{"compound": "Ag4 Li1 Zn3", "space_group": "Im-3m", "method": "AM05", "remark": "doubtful", "energy of mixing from AgZn and AgLi in the Pm-3m structure [meV/atom]": -26.80}